Calculated properties

Q: What does r2SCAN+rVV10//rev-vdW-DF2 give for the reaction HMe-amd* → Me-amd* + H* on Al-terminated Ni2Al3(10-11) (HMe-amd: N,N'-dimethylacetamidine, Me-amd: N,N'-dimethylacetamidinate) (remark: not checked against measurements)?
A: The reaction energy (each species adsorbed separately) is -0.55 eV.